Calculated properties

Compound & System & Method & Remark & Principal ¹¹⁹Sn hyperfine coupling constant of smallest magnitude [MHz] & Principal ¹¹⁹Sn hyperfine coupling constant of intermediate magnitude [MHz] & Largest-magnitude ¹¹⁹Sn A-tensor principal component [MHz] \\
\hline
tetragonal rutile SnO$_2$ & Sn-site Hg, charge -1, spin 1/2, about C2h symmetry, nucleus: Sn with 6 O at 2.03 to 2.08 Å, 3.74 Å from the atom with the most spin, mean of 4 alike & HSE06 hybrid DFT & rough, as it's sensitive to the k-mesh; the isotropic part lacks core polarization & 30.8 & 43.5 & 44.4 \\